Formula & Symmetry & System & Functional & E_opt (lowest bright exciton, band gap from HSE06) [eV] \\
\hline
Pb2OF2 & P42/nmc & gap: HSE06 & the Bethe-Salpeter equation (on r2SCAN's bands, from HSE06's gap) & 3.64 \\
orthorhombic CaHfO3 & - & gap: HSE06 & the Bethe-Salpeter equation (on r2SCAN's bands, from HSE06's gap) & 5.59 \\